Simulation summary

r2SCAN+rVV10 and r2SCAN gives ErSeI in #59 a position of the strongest Raman peak of 134 cm^-1, a percentage of the total Raman spectral area in the strongest line of 40, a scattering efficiency of the most intense Raman band of 570 ×10⁻⁹ per cm per sr, a Raman scattering efficiency integrated over the whole spectrum of 1400 ×10⁻⁹ per cm per sr and an average ion-clamped dielectric constant of 5.05.